{"compound": "bulk ZnO", "space_group": "P63mc", "system": "etch reaction ZnO(s) + 2 HCOOH(g) → Zn(HCOO)2(g) + H2O(g)", "method": "r2SCAN+rVV10", "overall ΔE per removed atom [eV]": 0.93}
{"compound": "LiF(100) surface", "system": "reaction Li* + F* + Ga(NMe2)3(g) → Li vacancy + Li(NMe2)(g) + GaF(NMe2)2(g) at a top Li atom (originally bonded to 5 F), 1.18 nm² slab cell", "method": "HSE06-D3(BJ)//r2SCAN+rVV10", "remark": "r2SCAN+rVV10 missed its lab check on which materials etch", "overall ΔE per removed atom [eV]": 5.21}